Simulation summary

OFR2 gives δ-Ni2Si an enthalpy of formation of -0.53 eV per atom. Experiment gives it a formation enthalpy of -132 kJ/mol (anti-PbCl2 type, low-temperature form, 298 K).
HSE06 predicts that cryolite (Na3AlF6) has an enthalpy of formation of -3.27 eV per atom. Experiment gives it a formation enthalpy of -3284 kJ/mol, or -3.404 eV/atom (cryolite, 298 K).